Computed values

We ran AM05 on Ge on the Al site (GeAl) (site 1 of 7) in GaAl7P7As (Cm, #8) (substituted fraction x = 1/14) (remark: doubtful: it includes the strain energy of another functional's geometry) and found that its substitution energy is 1.62 eV.
When a neutral Ni-on-Si antisite in BeNi2Si (P4/mmm) (32-atom cell, from the pure elements) is calculated with PET-OMat-S (machine-learned potential), the formation energy is 0.00 eV.
When CrP2 (C2/m, #12) is calculated with PBEsol+DMFT, the largest lasting moment of a d shell in the paramagnet is 0.110 μB, the largest instantaneous moment of a d shell is 1.835 μB and the mass enhancement of the quasiparticles is 1.159.
We ran BEEF-vdW on Zr5S8 (R-3m) (remark: doubtful) and found that its density of states within about 0.4 eV of the Fermi level is 0.436 states/eV per atom.
When a neutral Ge vacancy (VGe) in SnGeSeTe (Pm, #6) (32-atom supercell, referenced to the pure elements) is calculated with PBEsol, the formation energy is 0.62 eV.
When GaSiO3 (P-31m, #162) is calculated with HSE06, the formation energy is -2.21 eV/atom.
When Ce on the Ba site (CeBa) in Ba2LaTaO6 (R-3, #148) (with 12.5% cerium) is calculated with HSE06, the largest spin moment on one atom is 1.071 μB.
We ran rev-vdW-DF2 on the (001) facet of rock salt ThC (d_slab = 10.6 Å) and found that its work function is 3.20 eV.
When the (100) facet of Rb2TiCl4Br2 (I4/mmm, #139) (d_slab = 14.3 Å) is calculated with PET-OMat-S (machine-learned potential), the surface energy is 0.06 J/m2.
We ran HSE06 on ScAuCuGa (F-43m, #216) (remark: doubtful: it includes the strain energy of another functional's geometry) and found that its formation energy is -0.55 eV/atom.
We ran PBEsol on the (10-10) facet of Ti2CuAl3 (P6_3/mmc, #194) (d_slab = 13.3 Å) and found that its work function is 4.17 eV.
We ran PBEsol on the (100) surface of ErMnO3 (Pnma) (8.2 Å film) (remark: doubtful) and found that its surface energy is 1.11 J/m2.